DFT results

| compound | space group | theory | shear modulus G [GPa] | elastic modulus (E) [GPa] |
|---|---|---|---|---|
| BeCN₂ | I4̄2d, tetragonal | DFT (r2SCAN) | 55 | 143 |